First-principles data

* amorphous indium gallium zinc oxide with an atomic ratio of In:Ga:Zn = 3:2:1, O atom (bonded to 2 In and 1 Ga at 1.84 to 2.18 Å), defect-free, quenched sample 2: HSE06 on r²SCAN geometries (remark: such values missed their lab check; a learned potential made the glass) ¹⁷O quadrupole coupling C_Q (eQV_zz/h) 6.66 MHz
* amorphous In-Ga-Zn oxide (In:Ga:Zn = 4:2:3), O atom (bonded to 1 In and 2 Zn; 3.58 Å from the defect) at an O vacancy (charge 0; the missing O was bonded to 3 In and 1 Zn; nearest metals In at 1.9 Å, In at 2.2 Å, Zn at 2.3 Å, In at 2.3 Å and Zn at 3.2 Å): r²SCAN (remark: such values missed their lab check; a learned potential made the glass; it may ionize in a larger cell) ¹⁷O quadrupole coupling C_Q (eQV_zz/h) 4.06 MHz, electric-field-gradient (EFG) asymmetry η 0.83
* InGaZnO4 in a low-density amorphous state at 4.75 g/cm³, O atom (bonded to 1 In, 1 Ga and 2 Zn at 1.83 to 2.42 Å), defect-free, quenched sample 7: r²SCAN with semicore states (remark: such values missed their lab check; a learned potential made the glass) ¹⁷O quadrupole coupling C_Q (eQV_zz/h) -3.25 MHz
* amorphous In-Ga oxide (In:Ga = 1:2), O atom (neighbours Ga at 1.83 Å (which has 4 O), Ga at 1.86 Å (4 O), Ga at 1.94 Å (3 O); 3.0 Å from the defect) at an O vacancy (charge 0; the missing O was bonded to 1 In and 2 Ga; nearest metals Ga at 1.6 Å, Ga at 1.7 Å, In at 2.2 Å, In at 3.3 Å and Ga at 3.5 Å): r²SCAN (remark: such values missed their lab check; a learned potential made the glass) ¹⁷O quadrupole coupling C_Q (eQV_zz/h) 5.99 MHz, electric-field-gradient (EFG) asymmetry η 0.42
* amorphous In-Ga-Zn oxide (In:Ga:Zn = 5:1:3), O atom (bonded to 2 Ga and 2 Zn at 1.87 to 2.27 Å), defect-free, quenched sample 2: HSE06 on r²SCAN geometries (remark: such values missed their lab check; a learned potential made the glass) ¹⁷O quadrupole coupling C_Q (eQV_zz/h) 3.31 MHz
* amorphous indium gallium zinc oxide with an atomic ratio of In:Ga:Zn = 10:1:1, O atom (bonded to 3 In; 2.93 Å from the defect) at an O vacancy holding two H (charge +2; as one H on metal and a hydroxyl; the missing O was bonded to 3 In; nearest metals In at 1.8 Å, In at 2.3 Å, In at 2.3 Å, In at 3.2 Å and In at 3.6 Å): HSE06 on r²SCAN geometries (remark: such values missed their lab check; a learned potential made the glass) ¹⁷O quadrupole coupling C_Q (eQV_zz/h) 6.21 MHz
* amorphous Ga-Zn-O with Ga:Zn = 1:5, O atom (bonded to 1 Ga and 3 Zn at 1.91 to 2.12 Å), defect-free, quenched sample 2: HSE06 on r²SCAN geometries (remark: such values missed their lab check; a learned potential made the glass) ¹⁷O quadrupole coupling C_Q (eQV_zz/h) 2.47 MHz
* amorphous In-Ga-Zn oxide (In:Ga:Zn = 3:1:1), O atom (bonded to 1 In and 2 Ga; 3.27 Å from the defect) at an O vacancy holding one H (charge -1; as H on metal; the missing O was bonded to 3 In and 1 Ga; nearest metals Ga at 1.4 Å, In at 2.0 Å, In at 2.5 Å, In at 3.6 Å and Ga at 3.9 Å): HSE06 on r²SCAN geometries (remark: such values missed their lab check; a learned potential made the glass; metals trap two of the electrons, and in HSE06 such forms are almost never as stable as charge +1) ¹⁷O quadrupole coupling C_Q (eQV_zz/h) 6.32 MHz